Calculated properties

Formula, Symmetry, Method, Result
BaEuHgTe3, Cmcm, r²SCAN+rVV10, magnetization M 0.0 μ_B/atom
La2SbO, P4/nmm, r²SCAN+rVV10, optical reflectivity R at 450 nm 35 %; optical reflectivity R at 550 nm 31 %; optical reflectivity R at 633 nm 24 %; optical reflectivity R at 650 nm 23 %